DFT results

## KPrSiS4 (P21), (001) surface, ending in K over S, from the bulk band edges
r2SCAN+rVV10 results
remark: 4f levels left out
ionization energy: 4.60 eV

## Ba(PF₆)F (#2), (001) surface plane, outermost layer a half-occupied layer of F, subsurface F and F, from the bulk band edges
DFT-r2SCAN results
ionization energy: 8.48 eV

## GaS₂ (#2), (111̄) surface plane, outermost layer S, subsurface Ga, from the bulk band edges
r2SCAN+rVV10 results
ionization energy: 6.21 eV

## low-temperature monoclinic barium bismuth oxide (#14), (101̄) surface plane, outermost layer a half-occupied layer of O, subsurface O, from the bulk band edges
DFT-HSE06 results
ionization energy: 4.80 eV

## rhombohedral diantimony tritelluride, (011̄11) surface plane, outermost layer Te (out of SbTe), subsurface Sb (out of SbTe) and Te, from the bulk band edges
r2SCAN+rVV10 results
ionization energy: 4.55 eV

## strontium dioxide (#139), (001) surface plane, outermost layer O, subsurface Sr, from the bulk band edges
DFT-r2SCAN results
ionization energy: 5.04 eV

## lutetium orthothiophosphate (#14), (110) surface plane, outermost layer S, subsurface 2 S, from the bulk band edges
r2SCAN+rVV10 results
ionization energy: 6.66 eV

## silver mercuric iodide (#82), (110) surface plane, outermost layer a half-occupied layer of AgI₂, subsurface I, from the bulk band edges
r2SCAN+rVV10 results
ionization energy: 6.47 eV